RhNiAl2 in Pmma by r²SCAN-L → density of states within about 0.2 eV of the Fermi level 0.451 states/eV per atom
Ta₄IrZn₃ in No. 47, cell parameters taken from Hf₄IrZn₃ by r²SCAN → density of states within about 0.2 eV of the Fermi level 0.954 states/eV per atom
TaCo₃Al₂ in No. 123 by r²SCAN-L → density of states within about 0.2 eV of the Fermi level 0.493 states/eV per atom
CrCu2ZnN in P4/mmm, -4.5% biaxial strain in the (001) plane, other dimensions held by HSE → density of states within about 0.2 eV of the Fermi level 0.174 states/eV per atom, spin polarisation near the Fermi level -20.25 %, largest spin moment on one atom 2.696 μB
cubic Laves phase LaAl₂ in No. 227 by HSE → density of states within about 0.2 eV of the Fermi level 0.534 states/eV per atom
Sc₅RhNi₄ in No. 123 by vdW-DF-C09 → density of states within about 0.2 eV of the Fermi level 0.611 states/eV per atom
NbNi₂ in No. 71 by SOGGA → density of states within about 0.2 eV of the Fermi level 0.722 states/eV per atom, mean Fermi velocity 3.973 10⁵ m/s, shear modulus (Hill average) 71.65 GPa, Young's modulus (Hill average) 194.3 GPa, Poisson's ratio (Hill average) 0.356, longitudinal speed of sound in a polycrystal 5.860 km/s
Y₂BiC₂ in No. 139 by WC → density of states within about 0.2 eV of the Fermi level 0.307 states/eV per atom
Nb5Re2 in R-3m by GGA-PBEsol → density of states within about 0.2 eV of the Fermi level 0.532 states/eV per atom
Cr₅Rh in No. 123 by GGA-PBEsol (remark: doubtful) → density of states within about 0.2 eV of the Fermi level 0.971 states/eV per atom, spin polarisation near the Fermi level 11.83 %, shear modulus (Hill average) 108.7 GPa, Young's modulus (Hill average) 279.6 GPa, elastic constant C11 373.2 GPa, elastic constant C12 67.93 GPa
Au₄Cu₂Li₃ in No. 12 by GGA-PBEsol → density of states within about 0.2 eV of the Fermi level 0.250 states/eV per atom
RuCo₂CuAl₄ in No. 166 by rSCAN → density of states within about 0.2 eV of the Fermi level 0.696 states/eV per atom